Formula  Method  Remark  Result
InAs0.875Sb0.125/AlSb on In0.875Al0.125As(001)  HSE06 with spin–orbit coupling  -  conduction-band edge of AlSb above that of InAs0.875Sb0.125 1.28 eV; valence-band edge of InAs0.875Sb0.125 above that of AlSb -0.0801 eV; calculated bandgap of InAs0.875Sb0.125 0.138 eV; calculated bandgap of AlSb 1.33 eV
lanthanum scandate (100) [Pnma]/barium titanate (110) [P4mm] heterointerface  r2SCAN+rVV10 with HSE06 band edges  -  valence-band edge of LaScO3 above that of BaTiO3 -0.199 eV; conduction-band edge of LaScO3 above that of BaTiO3 2.36 eV
P6/mmm TaB2(0001) on P63mc AlN(0001)A  r2SCAN+rVV10 with HSE06 band edges  this method failed a lab check: a barrier's change between two metals on one substrate  electron injection barrier 2.35 eV; hole injection barrier 3.29 eV
P-4m2 AlInP2(112) [zincblende (110)] on Ia-3 Lu2O3(110)  r2SCAN+rVV10  -  work of separation 0.934 J/m²; shortest nearest-neighbor distance across the interface 1.78 Å; dipole-induced potential shift at the interface 1.67 eV
zinc selenide (100) [F-43m]/sodium azide (01-12) [R-3m] stack  r2SCAN+rVV10  -  work of separation 0.391 J/m²; shortest nearest-neighbor distance across the interface 2.18 Å; dipole-induced potential shift at the interface 1.31 eV
scandium monoselenide (100) [Fm-3m]/magnesium oxide (100) [Fm-3m] stack  r2SCAN+rVV10  this method failed a lab check: work of separation  work of separation 0.373 J/m²
lanthanum oxide (0001) [P-3m1]/calcium magnesium nitride (0001) [P-3m1] stack  r2SCAN+rVV10  -  work of separation 0.750 J/m²; shortest nearest-neighbor distance across the interface 2.16 Å; dipole-induced potential shift at the interface -0.665 eV
Fm-3m HfC(100) on P42/mnm RuIn3(100)  r2SCAN+rVV10  -  shortest nearest-neighbor distance across the interface 2.12 Å; dipole-induced potential shift at the interface -0.207 eV